Calculated properties

Task: estimate the LAK with a full core hole on r2SCAN geometries result for an O atom (neighbours In at 2.19 Å (which has 6 O), In at 2.20 Å (5 O), In at 2.25 Å (6 O), In at 2.30 Å (6 O); 2.02 Å from the defect) at an O vacancy (charge +2; the missing O was bonded to 2 In and 2 Ga; nearest metals Ga at 2.3 Å, Ga at 2.3 Å, In at 2.4 Å, In at 2.4 Å and In at 3.6 Å) in amorphous In-Ga oxide (In:Ga = 2:1) (1 eV broadening, energy scale calibrated to ZnO's measured peak) (remark: not checked against measurements; a learned potential made the glass).
Answer: peak cross-section of the O K-edge absorption (1st of 2 peaks) 1.36 Mb and peak cross-section of the O K-edge absorption (2nd of 2 peaks) 0.66 Mb

Task: estimate the r2SCAN with a full core hole result for an O atom (neighbours In at 2.09 Å (which has 4 O), In at 2.14 Å (5 O), In at 2.19 Å (5 O), In at 2.29 Å (6 O); 2.28 Å from the defect) at an O vacancy (charge +2; the missing O was bonded to 4 In; nearest metals In at 2.2 Å, In at 2.4 Å, In at 2.5 Å, In at 2.7 Å and In at 3.6 Å) in a-In–Ga–Zn–O with cation ratio In:Ga:Zn = 4:1:1 (1 eV smearing, energy calibration from the experimental ZnO peak position) (remark: not checked against measurements; a learned potential made the glass).
Answer: peak cross-section of the O K-edge absorption (1st of 2 peaks) 1.25 Mb and peak cross-section of the O K-edge absorption (2nd of 2 peaks) 0.61 Mb

Q: What does r2SCAN with a full core hole give for an O atom (neighbours Ga at 1.81 Å (which has 4 O), Ga at 1.91 Å (3 O), Zn at 1.94 Å (4 O); 3.16 Å from the defect) at an O vacancy (charge 0; the missing O was bonded to 3 Ga; nearest metals Ga at 1.6 Å, Ga at 1.6 Å, Ga at 2.9 Å, Zn at 3.7 Å and Ga at 3.7 Å) in amorphous Ga-Zn-O with Ga:Zn = 5:1 (1 eV smearing, energy calibration from the experimental ZnO peak position) (remark: not checked against measurements; a learned potential made the glass)?
A: The peak cross-section of the O K-edge absorption (1st of 3 peaks) is 0.96 Mb, the peak cross-section of the O K-edge absorption (2nd of 3 peaks) is 1.08 Mb and the peak cross-section of the O K-edge absorption (3rd of 3 peaks) is 0.36 Mb.

Q: What does r2SCAN with a full core hole give for an O atom (neighbours Ga at 1.82 Å (which has 4 O), Ga at 1.84 Å (4 O), Zn at 1.97 Å (4 O)) in amorphous In-Ga-Zn oxide (In:Ga:Zn = 1:3:6) (defect-free, quenched sample 6, 1 eV broadening, energy scale calibrated to ZnO's measured peak) (remark: not checked against measurements; a learned potential made the glass)?
A: The peak cross-section of the O K-edge absorption (1st of 3 peaks) is 1.03 Mb, the peak cross-section of the O K-edge absorption (2nd of 3 peaks) is 1.20 Mb and the peak cross-section of the O K-edge absorption (3rd of 3 peaks) is 0.36 Mb.

Q: What does r2SCAN with half a core hole give for an O atom (neighbours Zn at 2.03 Å (which has 4 O), Zn at 2.09 Å (4 O), In at 2.10 Å (6 O), In at 2.20 Å (6 O)) in a-In–Ga–Zn–O with cation ratio In:Ga:Zn = 4:2:3 (quenched structure 5, no defects, broadening of 1 eV, energy axis shifted so the ZnO peak matches experiment) (remark: not checked against measurements; a learned potential made the glass)?
A: The peak cross-section of the O K-edge absorption (1st of 2 peaks) is 0.98 Mb and the peak cross-section of the O K-edge absorption (2nd of 2 peaks) is 1.24 Mb.

Task: estimate the LAK with a full core hole on r2SCAN geometries result for an O atom (neighbours Ga at 1.83 Å (which has 5 O), Ga at 1.86 Å (4 O), Zn at 2.06 Å (5 O)) in a-In–Ga–Zn–O with cation ratio In:Ga:Zn = 1:4:1 (quenched structure 1, no defects, broadening of 1 eV, energy axis shifted so the ZnO peak matches experiment) (remark: not checked against measurements; a learned potential made the glass).
Answer: peak cross-section of the O K-edge absorption (1st of 2 peaks) 1.03 Mb and peak cross-section of the O K-edge absorption (2nd of 2 peaks) 0.81 Mb

Q: What does LAK with a full core hole on r2SCAN geometries give for an O atom (neighbours Zn at 2.02 Å (which has 4 O), In at 2.14 Å (6 O), In at 2.18 Å (6 O)) in amorphous In-Zn-O with In:Zn = 1:2 (quenched structure 5, no defects, broadening of 1 eV, energy axis shifted so the ZnO peak matches experiment) (remark: not checked against measurements; a learned potential made the glass)?
A: The peak cross-section of the O K-edge absorption (1st of 4 peaks) is 0.97 Mb, the peak cross-section of the O K-edge absorption (2nd of 4 peaks) is 0.57 Mb, the peak cross-section of the O K-edge absorption (3rd of 4 peaks) is 0.55 Mb and the peak cross-section of the O K-edge absorption (4th of 4 peaks) is 0.40 Mb.

Q: What does r2SCAN with a full core hole give for an O atom (neighbours Ga at 1.81 Å (which has 4 O), Ga at 1.92 Å (5 O), In at 2.12 Å (6 O)) in a-In–Ga–Zn–O with cation ratio In:Ga:Zn = 2:3:1 (quenched structure 1, no defects, broadening of 1 eV, energy axis shifted so the ZnO peak matches experiment) (remark: not checked against measurements; a learned potential made the glass)?
A: The peak cross-section of the O K-edge absorption (1st of 4 peaks) is 0.91 Mb, the peak cross-section of the O K-edge absorption (2nd of 4 peaks) is 0.97 Mb, the peak cross-section of the O K-edge absorption (3rd of 4 peaks) is 0.36 Mb and the peak cross-section of the O K-edge absorption (4th of 4 peaks) is 0.35 Mb.